DFT results

Calculations on orthorhombic NaNiPaSe$_{3}$ (Cmcm, orthorhombic) with r2SCAN shifted to the HSE06 gap yield a refractive index n$_{a}$ at 589 nm of 3.71, a refractive index along the b axis at 589 nm of 2.87 and a refractive index along the c axis at 589 nm of 4.27.